{"compound": "Hf2N5Ti3", "space_group": "R-3m", "system": "+2.4% strain applied along the [0001] axis", "method": "DFT-PBE", "DOS near EF (about ±0.2 eV) [states/eV per atom]": 0.383}